Computed values

| compound | space group | functional | result |
|---|---|---|---|
| SnSi₂ | P3m1 | GFN1-xTB (tight binding) | elastic constant C44 25.40 GPa; Poisson's ratio (Hill average) 0.304; Vickers hardness (empirical estimate) 4.567 GPa; longitudinal speed of sound in a polycrystal 5.284 km/s; transverse speed of sound in a polycrystal 2.806 km/s; elastic Debye temperature 318.4 K |
| ZrSiC2 | P63mc | SevenNet-0 (machine-learned potential) | lowest optical phonon at the zone centre (negative if imaginary) 68.08 cm⁻¹ |